Computed values

cubic AuRhMg₂(110) surface [Fm3̄m], 6.7 Å film by DFT (PBEsol) → electronic density of states near the Fermi level (within about 0.2 eV) 0.443 states/eV per atom
tetragonal InZnAgTi [P4mm] by hybrid DFT (HSE06) → electronic density of states near the Fermi level (within about 0.2 eV) 0.407 states/eV per atom, ⟨v_F⟩ 5.116 10⁵ m/s
BaSi2 [C2/m], (010) surface, 10.4 Å film by DFT (LDA) → electronic density of states near the Fermi level (within about 0.2 eV) 0.360 states/eV per atom
TiNbGe2Si2 [C2], (100) surface, 4.3 Å film by DFT (r2SCAN) → electronic density of states near the Fermi level (within about 0.2 eV) 0.475 states/eV per atom
tetragonal AlPt₂MgBa(100) surface [I4̄m2], 8.6 Å film by DFT (r2SCAN) (remark: doubtful) → electronic density of states near the Fermi level (within about 0.2 eV) 0.461 states/eV per atom
ErOs2Si2 [I4/mmm], (100) surface, 4.1 Å film by DFT (PBEsol) (remark: doubtful) → electronic density of states near the Fermi level (within about 0.2 eV) 2.123 states/eV per atom
orthorhombic Pt₂Y₃Si₃(010) surface [Cmcm], 10.3 Å film by DFT (PBEsol) → electronic density of states near the Fermi level (within about 0.2 eV) 0.460 states/eV per atom
orthorhombic IrGe(100) surface [Pnma], 5.6 Å film by DFT (LDA) (remark: doubtful) → electronic density of states near the Fermi level (within about 0.2 eV) 0.718 states/eV per atom